DFT results

Y₃Ga₃Si (Imm2) was studied in r²SCAN, where its V/N equals 22.1 Å³ per atom.

Within r²SCAN, MgMnSe₂ (R-3m) is found to have a V/N of 20.4 Å³ per atom.

Within r²SCAN, PrAgAl₂ (R-3m) is found to have a bare plasma frequency ω_pl of 3.23 eV, an rms electron group velocity at E_F of 3.82 ×10⁵ m/s, a λ × ρ_0 of 19.4 ×10⁻¹⁶ Ω m², a smallest intraband plasma frequency of 2.42 eV, a Drude plasma energy (maximum over directions) of 3.57 eV and a ρ_0λ along the best axis of 16.3 ×10⁻¹⁶ Ω m².

ScCo₄Sn (F-43m) was studied in r²SCAN, where its Sc 3d partial density of states at the Fermi level per eV per Sc atom equals 0.22, its Co 3d partial density of states at the Fermi level per eV per Co atom equals 1.30, its Sn 5s partial density of states at the Fermi level per eV per Sn atom equals 0.007 and its Sn 5p partial density of states at the Fermi level per eV per Sn atom equals 0.073.

Within r²SCAN, Ti8Co3Al4 (P-4m2) is found to have an occupation n_3d per Ti atom of 2.9, a titanium 3d band centre (filled states only, Fermi level at zero) of -1.51 eV, an occupation n_3d per Co atom of 7.9, a cobalt 3d band centre (filled states only, Fermi level at zero) of -2.27 eV, an occupation n_3p per Al atom of 2.6 and an aluminum 3p band centre (filled states only, Fermi level at zero) of -2.66 eV.

CrZrF₆ (I4/mmm) was studied in GW (G0W0@r²SCAN), where its calculated band gap equals 4.93 eV.

Ni₆IrPd (P4/mmm) was studied in r²SCAN, where its ⟨q_Bader⟩(Ni) equals 0.16 e, its ⟨q_Bader⟩(Ir) equals -0.53 e and its ⟨q_Bader⟩(Pd) equals -0.40 e.

Within r²SCAN, ScZrRh₂ (P4/mmm) is found to have an elastic shear modulus of 23.5 GPa, a Young's modulus of elasticity of 67.4 GPa, a Poisson's ratio of 0.43, a density of 8.27 g/cc, a bulk modulus of 162 GPa and a universal anisotropy index A^U of 19.

YbPd₃B (Pm-3m) was studied in r²SCAN, where its reflectance at 450 nm equals 49 %, its reflectance at 550 nm equals 54 %, its reflectance at 633 nm equals 47 % and its reflectance at 650 nm equals 45 %.

TaIr2Pd (P4/mmm) was studied in r²SCAN, where its density of states at the Fermi energy including spin-orbit interaction equals 0.68 per eV per atom.

Within r²SCAN, Ag₂Mg(SeO₃)₂ (C2/m) is found to have an energy separation between the two highest valence bands of 0.39 eV.

wurtz-stannite Cu₂CdSnS₄ was studied in HSE06, where its calculated minimum direct band gap equals 1.14 eV, its bandgap calculated with spin–orbit coupling (SOC) equals 1.13 eV and its calculated minimum direct band gap with spin-orbit coupling equals 1.13 eV. As measured, Cu2CdSnS4 (tetragonal, I-42m) has a band gap of 1.4 eV and a band gap of 1.38 eV.

Within r²SCAN, Sc₈RuGa₂ (C2/m) is found to have a V/N of 21.1 Å³ per atom.

Within r²SCAN, Mn2C (Pbcn) is found to have a d_NN(Mn–C) of 1.98 angstrom.

Within r²SCAN, Ti₉W₄Co (P6₃/mmc) is found to have a ΔE_f of -0.02 eV atom⁻¹.

Ba₃CeTh₂N₆ (C2/m) was studied in r²SCAN shifted to the HSE06 gap, where its calculated offset of the absorption onset above the band gap equals 0.27 eV, its direct-transition absorption onset at α = 10 × 10⁴ cm⁻¹ equals 1.89 eV, its direct-transition absorption coefficient α(589 nm) equals 12 per μm and its ideal PCE at 0.5 μm absorber thickness (direct transitions only) equals 24.3 %.

CaMg₂Ag₄Zn (R-3m) was studied in r²SCAN, where its CIELAB lightness L* equals 87, its CIELAB a* (+ red, − green) equals 10, its CIE b* equals 3 and its chroma in the CIE L*a*b* colour space equals 10.

La₃Ag₄Al₄ (Immm) was studied in r²SCAN, where its real part of the dielectric constant at a wavelength of 633 nm equals -2.6 and its imaginary part of the dielectric function at 633 nm equals 11.

RhPdAl₄ (C2/m) was studied in r²SCAN, where its average QTAIM atomic volume of Rh equals 26.6 Å^3, its average QTAIM atomic volume of Pd equals 24.4 Å^3 and its average QTAIM atomic volume of Al equals 8.7 Å^3.

Within r²SCAN, Sc₄Al₃Ge (Pmm2) is found to have an imaginary part of the interband dielectric function at 0.5 eV of 56, an imaginary part of the interband dielectric function at 0.75 eV of 33, an imaginary part of the interband dielectric function at 1 eV of 20, an imaginary part of the interband dielectric function at 1.25 eV of 17, an imaginary part of the interband dielectric function at 1.5 eV of 17 and an imaginary part of the interband dielectric function at 2 eV of 13.

Zr₂CoP₂ (P6₃/mmc) was studied in r²SCAN, where its ΔE_f equals -1.28 eV atom⁻¹.

Within r²SCAN, LaScAs₂ (R-3m) is found to have a volume-normalised absorption cross-section of a small spherical particle in water over 400–700 nm of 11 μm²/μm³ and a volume-normalised absorption cross-section of a small spherical particle in water over 700–1350 nm of 4.3 μm²/μm³.

Within HSE06, CsCo₂RhCl₈ (R-3) is found to have a calculated band gap of 3.01 eV.

Within r²SCAN+U, FeNb₂O₆ (P4₂/mnm) is found to have a band gap pressure coefficient of -14.0 meV/GPa, a calculated band-gap deformation potential dE_g/d ln V of 2.70 eV, a calculated dE_g^dir/d ln V of 2.54 eV, a log-log slope of magnetic moment versus volume of 0.09 and a bulk modulus of 194 GPa.